Computed values

DFT (r2SCAN) run on Pt₆Rh₂Nb [#136] finished: ωp = 4.87 eV, r.m.s. Fermi speed = 3.79 ×10⁵ m/s, bulk resistivity × electron mean free path = 9.08 ×10⁻¹⁶ Ω m², lowest Drude plasma frequency = 4.73 eV, largest principal plasma frequency = 4.94 eV, ρ × λ (best axis) = 8.65 ×10⁻¹⁶ Ω m²